crystal	case	method	remark	result
organosilicate glass (SiCOH) with two methyl groups to three Si (modelled as Si27C18O45H54)	one NH3 molecule, at one cell's bottleneck, centred 1.9 Å from the nearest atom of the undisturbed glass, closest contact H to H 2.11 Å, at the transition state	r2SCAN+rVV10	the glass is a bond-switching model; what the saddle joins is unconfirmed; the barrier is only a lower bound for its path; a lower path may be missing	net charge of the molecule from Bader analysis 0.00 e; longest molecular bond length 1.020 angstrom; displacement of the most displaced atom of the amorphous host 0.71 angstrom; glass strain energy 0.18 eV
amorphous SiO2 network	one NH3 molecule, guest stationary in the most stable position of one cell, its centre 2.22 Å from the nearest atom of the empty glass, nearest guest–host pair N–Si at 2.02 Å	r2SCAN+rVV10	a learned potential made the glass	net charge of the molecule from Bader analysis 0.06 e; longest molecular bond length 1.023 angstrom; displacement of the most displaced atom of the amorphous host 0.29 angstrom; glass strain energy 1.19 eV
7 at.% F-doped silica glass (SiOF) modeled as Si36F8O68	one Cl2 molecule, guest stationary in the most stable position of one cell, its centre 2.92 Å from the nearest atom of the empty glass, nearest guest–host pair Cl–O at 3.16 Å	r2SCAN+rVV10	the glass is a bond-switching model	net charge of the molecule from Bader analysis 0.01 e; molecular bond length d 1.983 angstrom; displacement of the most displaced atom of the amorphous host 0.25 angstrom; glass strain energy 0.04 eV
low-k organosilicate glass (SiCOH) with a 1:3 CH3:Si ratio (Si30C10O55H30 supercell)	one NO molecule, saddle-point configuration at one amorphous cell's bottleneck, nearest atom 1.8 Å from the bottleneck center in the gas-free matrix, minimum penetrant–matrix distance O–H 2.44 Å	r2SCAN+rVV10	the glass is a bond-switching model; the search can miss sites where the gas takes an electron or reacts; the top is approximate, as no saddle converged	net charge of the molecule from Bader analysis -0.01 e; ratio of the molecule's spin magnetic moment to its gas-phase value 0.99; molecular bond length d 1.165 angstrom; displacement of the most displaced atom of the amorphous host 1.11 angstrom; glass strain energy 0.11 eV
amorphous silicon oxycarbide with 9% C and no H (modelled as Si42C10O64)	one CH4 molecule, at one cell's bottleneck, in a ring of 9 Si and 9 O atoms, centred 2.44 Å from the nearest atom of the undisturbed glass, closest contact H to O 2.21 Å, at the transition state	r2SCAN+rVV10	the glass is a bond-switching model	net charge of the molecule from Bader analysis 0.02 e; longest molecular bond length 1.088 angstrom; displacement of the most displaced atom of the amorphous host 0.27 angstrom; glass strain energy 0.27 eV
borophosphosilicate glass with three B and two P to 14 Si (modelled as Si28B6P4O75)	one N2 molecule, at one cell's lowest site, centred 3.13 Å from the nearest atom of the undisturbed glass, closest contact N to O 2.96 Å, at rest	r2SCAN+rVV10	the glass is a bond-switching model	net charge of the molecule from Bader analysis 0.00 e; molecular bond length d 1.112 angstrom; displacement of the most displaced atom of the amorphous host 0.06 angstrom; glass strain energy 0.00 eV